rev-vdW-DF2 gives the reaction Si(CH3)3(OC(CF3)(CHC(CF3)(O)))* → hfac* + Si(CH3)3* on Ru(0001) (hfac: hexafluoroacetylacetonate) a silicon-oxygen distance in the activated complex (bond being broken) of 2.13 Å, a magnitude of the imaginary vibrational wavenumber at the saddle point, slab kept rigid of 65 cm-1, a net Bader charge on the adsorbate in the activated complex of -1.13 e and a zero-point energy contribution to the forward activation barrier of -0.05 eV.